At the PBEsol+SOC level, ScNbCo2 (P4/mmm) shows a magnetic moment of 0.38 μB/atom.

At the HSE06 hybrid DFT level, the GdFe2B2 (1 0 1) surface (I4/mmm, tetragonal) (t_film = 6.7 Å) shows a magnetic moment of 2.20 μB/atom.

According to r2SCAN meta-GGA, L12 CrPt3 (Pm-3m) has a magnetic moment of 0.76 μB/atom. In experiments on it, the saturation moment per atom is 0.545 μB (Cu3Au type, 0 K, ordered state).

At the PBEsol+SOC level, CrRh3 (Pm-3m, cubic) shows a magnetic moment of 0.30 μB/atom.

According to r2SCAN meta-GGA, the Fe4Zn3 (1 0 1) surface (I4/mmm, tetragonal) (t_film = 8.6 Å) has a magnetic moment of 1.57 μB/atom.

According to BEEF-vdW, the RhCoNiAl3 (1 1 0) surface (P4mm, tetragonal) (t_film = 8.2 Å) has a magnetic moment of 0.03 μB/atom.

According to HSE06+D3(BJ), a freestanding sheet of TiCl3 (titanous chloride) (C2/c, monoclinic) (1L) has a magnetic moment of 0.25 μB/atom.

At the DFT (PBEsol) level, the (0001) surface plane of Mn3N2 (trimanganese dinitride) (R-3c, rhombohedral) (t_film = 9.1 Å) shows a magnetic moment of 0.88 μB/atom.

At the r2SCAN+rVV10 level, the YMn2PN (1 0 0) surface (Cmcm, orthorhombic) (t_film = 3.6 Å) shows a magnetic moment of 1.80 μB/atom.

At the r2SCAN meta-GGA level, Sc2V2As3PO16 (Cm, monoclinic) shows a magnetic moment of 0.17 μB/atom.

At the PBEsol+SOC level, MnTiF6 (Fm-3m) shows a magnetic moment of 0.62 μB/atom.

At the r2SCAN meta-GGA level, Fe4Ni (R-3m, rhombohedral) shows a magnetic moment of 2.41 μB/atom. In experiments on Fe0.8Ni0.2 (alloy), the saturation moment per atom is 2.22 μB.